monoclinic sodium tantalum tungsten oxide NaTaWO6 in C2/c by HSE => magnetization M 0.00 μ_B/atom
rhombohedral EuSnB2O6 in R-3 by r²SCAN (remark: the magnetic order is undecided) => magnetization M 0.70 μ_B/atom
orthorhombic barium copper oxide Ba2CuO3 in Immm by r2SCAN+U => magnetization M 0.00 μ_B/atom
tetragonal Al2PtIr2Ta3Sb in I-4m2 by r²SCAN => magnetization M 0.00 μ_B/atom
monoclinic YV31C31H in C2/m by r²SCAN => magnetization M 0.00 μ_B/atom
KC4 in Pmma by r2SCAN+rVV10 => magnetization M 0.00 μ_B/atom
monoclinic YTl2Cs6Te4F23 in P2/m by r2SCAN+rVV10 => magnetization M 0.00 μ_B/atom
tetragonal magnesium chromium sulfide MgCr5S8 in I-4m2 by r²SCAN => magnetization M 1.14 μ_B/atom